hybrid DFT (HSE06) run on SrAg2GaSn [Imm2, no. 44], neutral Sr vacancy (V(Sr)), simulation box of 25 atoms finished: density of electronic states g(E) within roughly 0.4 eV on either side of the Fermi level = 0.327 states/eV per atom
DFT-PBEsol run on YScMn2CSi2 [Cm, no. 8], Cu replacing Mn (Cu(Mn)) (site 1 of 2), substituted fraction x = 1/8 finished: density of electronic states g(E) within roughly 0.4 eV on either side of the Fermi level = 0.680 states/eV per atom, spin polarization around the Fermi energy = -3.07 %, net spin magnetisation per cell = 1.369 μB, largest single-site spin moment (m_max) = 0.392 μB
hybrid DFT (HSE06) run on Ba2Ir3O8 [C2/m, no. 12], Cl replacing O (Cl(O)) (site 2 of 3), substituted fraction x = 1/16 (remark: doubtful: the average over energy may be far from the value at the Fermi level itself, and can even change the other way) finished: density of electronic states g(E) within roughly 0.4 eV on either side of the Fermi level = 0.191 states/eV per atom
r²SCAN+rVV10 run on MoVSe2Te2 [P3m1, no. 156], Sb replacing Mo (Sb(Mo)), substituted fraction x = 1/4 finished: density of electronic states g(E) within roughly 0.4 eV on either side of the Fermi level = 0.413 states/eV per atom, spin polarization around the Fermi energy = 20.72 %, net spin magnetisation per cell = 5.679 μB, largest single-site spin moment (m_max) = 1.269 μB
r²SCAN+D3(BJ) run on Bi3SeS3 [P21/m, no. 11], As replacing Se (As(Se)), substituted fraction x = 1/4 finished: density of electronic states g(E) within roughly 0.4 eV on either side of the Fermi level = 0.293 states/eV per atom
HSE12s run on Y2FePt3Ge4 [P-4m2], Ir substituting for Pt (4-fold site), 1 in 12 finished: density of electronic states g(E) within roughly 0.4 eV on either side of the Fermi level = 0.345 states/eV per atom
DFT-PBEsol run on Ti2CoCu [Fm-3m, no. 225], Ni replacing Cu (Ni(Cu)), substituted fraction x = 1/8 finished: density of electronic states g(E) within roughly 0.4 eV on either side of the Fermi level = 1.192 states/eV per atom
DFT-PBEsol run on Mg3CrPt12 [P4/mmm, no. 123] finished: density of electronic states g(E) within roughly 0.4 eV on either side of the Fermi level = 0.823 states/eV per atom, spin polarization around the Fermi energy = 16.32 %, largest single-site spin moment (m_max) = 2.232 μB
vdW-DF2 run on In3Se2S2 [R3m, no. 160], neutral In vacancy (V(In)) (site 2 of 4), simulation box of 28 atoms finished: density of electronic states g(E) within roughly 0.4 eV on either side of the Fermi level = 0.159 states/eV per atom
DFT (r2SCAN) run on Au2Ag3 [I4/mmm, no. 139], In replacing Ag (In(Ag)) (next to 8 Ag and 4 Au), substituted fraction x = 1/15 finished: density of electronic states g(E) within roughly 0.4 eV on either side of the Fermi level = 0.251 states/eV per atom
r²SCAN+rVV10 run on AgAl [P63/m, no. 176] (remark: doubtful) finished: density of electronic states g(E) within roughly 0.4 eV on either side of the Fermi level = 0.180 states/eV per atom
DFT (r2SCAN) run on La2AgGa10 [C2/m, no. 12], neutral Ga vacancy (V(Ga)) (site 3 of 4), simulation box of 26 atoms finished: density of electronic states g(E) within roughly 0.4 eV on either side of the Fermi level = 0.315 states/eV per atom